Simulation summary

A 2D sheet of PbSe (+1.2% biaxial strain in its plane) was studied in optB88-vdW, where its E_strained − E_unstrained equals 2.964 meV atom⁻¹ and its avg. in-plane σ2D (tension > 0) equals 0.768 N/m.
WMoO6 [Cmm2] (-3% uniaxial strain along [001]) was studied in r²SCAN, where its E_strained − E_unstrained equals 3.238 meV atom⁻¹ and its uniaxial stress (+ tensile, − compressive) equals -1.998 GPa.